r2SCAN+rVV10 run on CN3Nb2Ti2 (Amm2, #38) finished: near-Fermi-level density of states (DOS, window half-width ≈ 0.2 eV) = 0.666 states/eV per atom
r2SCAN+D3(BJ) run on ordered Ta0.25Nb0.75S2 (R3m, #160) (remark: without LO-TO splitting) finished: highest Γ-point phonon frequency = 403 cm-1
r2SCAN run on S5TeZn6 (P3m1, #156) finished: average electron effective mass = 0.18 m0
PET-OMAD-S (machine-learned potential) run on CN2NbTa2 (Pm, #6) finished: lowest optical phonon frequency at Γ (imaginary shown as negative) = 137.6 cm-1
rVV10 run on ordered Mo0.5W0.5Se0.75S1.25 (Cm, #8) finished: maximum zone-centre phonon frequency ω_max of the modelled cell = 413.9 cm-1, formation energy referenced to the P-6m2 phases of MoWSe4 and MoWS4 = -2.455 meV per atom
PBEsol run on Fe2MnTi3 (P4/mmm, #123), 2 GPa finished: calculated bandgap energy = 0.0 eV
TASK run on AlB2Ga2P5 (R3m, #160) finished: direction-averaged hole mass mh (harmonic mean) = 0.289 m0
r2SCAN run on MgCdZnS3 (Cm) (remark: without LO-TO splitting) finished: highest Γ-point phonon frequency = 351 cm-1
PET-OMat-S (machine-learned potential) run on Zr2Ti2GeSi (P4mm), +1% biaxial strain in the (001) plane finished: ΔE vs. the undeformed cell = 2.590 meV per atom, mean biaxial stress (tension positive) = 2.327 GPa
HSE06 run on NbPdWZr (Immm, #71), +2% [010] uniaxial strain finished: average volume per atom = 17 Å3/atom
HSE06 run on Rb2MgCl2Br2 (I4/mmm) finished: average electron effective mass = 0.37 m0
HSE06 run on ordered Sc0.75Al0.25N (C2/m, #12) finished: calculated direct band gap = 2.438 eV